DFT results

crystal & system & theory & remark & quadrupole coupling C_Q of ¹⁷O [MHz] \\
\hline
InGaZnO$_4$ (amorphous, low density, 5.53 g/cm³) & O atom (bonded to 1 In, 1 Ga and 1 Zn; 3.20 Å from the defect) at an O vacancy holding one H (charge +1; as H on metal; the missing O was bonded to 1 In, 1 Ga and 1 Zn; nearest metals Zn at 1.9 Å, In at 2.1 Å, Ga at 2.7 Å, Zn at 3.4 Å and Zn at 3.4 Å) & HSE06 on r2SCAN geometries & such values missed their lab check; a learned potential made the glass; includes a lasting rearrangement of the glass & 5.76 \\